## Ca2VIr3 (space group P63/mmc)
r2SCAN meta-GGA results
formation energy: -0.54 eV per atom

## Ag₃HfF₈ (space group Pm3̄m)
r2SCAN meta-GGA results
formation energy: -2.38 eV per atom